DFT results

| Crystal | Space group | System | Theory | Result |
|---|---|---|---|---|
| Ba2CuFeO3S | P4/nmm | -1.2% biaxial strain in the (100) plane | PBEsol | net magnetization 0.6 μ_B/atom |
| Mo3Rh | Pm-3n, cubic | +1.5% biaxial strain parallel to (110) | r²SCAN | mass density 10.47 g cm⁻³; nearest-neighbor distance averaged over all atoms 2.556 Å; shortest Rh nearest-neighbour distance 2.752 Å; largest Rh–ligand distance in the first coordination shell 2.805 Å; strain perpendicular to the (110) plane -1.450 % |
| K2SnHfSe4 | Imma, orthorhombic | - | PET-OMat-S (machine-learned potential) | Hill shear modulus 23.51 GPa; isotropic Young's modulus in the Voigt–Reuss–Hill (VRH) scheme 57.98 GPa; highest Γ-point phonon frequency of the simulation cell 177.2 cm-1; E − E(P2/m order, 46% unlike pairs) 16.96 meV atom⁻¹; Hill-averaged Poisson ratio 0.233; longitudinal wave speed cL in a polycrystal 3.672 km s⁻¹ |
| Pt2TiTeSe5 | Cm, monoclinic | - | PBEsol | mass density 8.317 g cm⁻³; nearest-neighbor distance averaged over all atoms 2.502 Å; a-axis lattice constant 6.283 Å; lattice parameter b 11.18 Å; cell length c 5.477 Å; conventional unit cell angle β 94.09 ° |
| CuSn3Zn2O6 | Cmm2, orthorhombic | - | HSE06+D3(BJ) | max. atomic spin moment ms 0.683 μB |
| Ga5N4Sb | R3m | -0.5% biaxial strain in the (0001) plane | vdW-DF-cx | electronic DOS in a window of about ±0.2 eV centered on the Fermi energy 0.135 states/eV per atom |
| Sr2CrNbO6 | C2/m, monoclinic | AFM stacking of FM (010) layers | PBEsol | net magnetization 0.0 μ_B/atom |
| HfSn4S4Se6 | P3m1, trigonal | -1% biaxial strain parallel to (0001) | GW (G0W0 from PBE) | theoretical VBM–CBM gap 1.0 eV |